Computed values

Task: estimate the DFT (r2SCAN) result for Mn4SnSe8 (F-43m).
Answer: bulk modulus B 45 GPa

Q: What does derived from HSE06, and from the study of self-trapping (r2SCAN, with the carrier's self-interaction removed) give for Na3Ge5TaO14 (P321)?
A: The calculated band gap Eg less the depth of the STH state is 0.84 eV.

Q: What does PET-MAD corrected by r2SCAN, by classical dynamics give for Cu11Se6 (P-1) (element: Cu, temperature: 600, vacancies: 0)?
A: The base-10 logarithm of the tracer self-diffusion coefficient of copper at 600 K with no defects introduced (value or upper bound) is -5.46 log₁₀ of cm²/s.

Task: estimate the OFR2 result for zinc-blende manganese mononitride.
Answer: cell volume per atom 9.8 Å³/atom

Task: estimate the r2SCANh result for BeHf4Zr2Cl12 (P-1).
Answer: cell volume per atom 23.4 Å³/atom

Task: estimate the DFT (r2SCAN) result for Zr8Rh7Bi8 (F-43m).
Answer: bulk modulus B 123 GPa

Q: What does DFT (r2SCAN) give for Ga5V4O16(PO4)·H2O (P1)?
A: The ρ_calc is 2.82 g/cm3, the energy above the lowest-energy combination of other phases is 40 meV atom⁻¹ and the cohesive energy per atom is 5.22 eV/atom.

Task: estimate the r2SCAN+rVV10 result for Ra2P2S6 (C2/m) (no spin).
Answer: formation energy per atom -1.35 eV/atom